When ZrTi$_{2}$VS$_{8}$ (zirconium titanium vanadium sulfide) [P2/m] is calculated with GGA-PBE, the density of states within about 0.4 eV of the Fermi level is 0.332 states/eV per atom, the spin polarisation near the Fermi level is 49.29 % and the largest spin moment on one atom is 0.911 μB.